First-principles data

## Cs₂PSe₅ (#2), neutral Cs monovacancy (VCs) (8-fold site), 32-atom cell, from the pure elements
AM05 results
remark: doubtful: it includes the strain energy of another functional's geometry
formation energy: 3.34 eV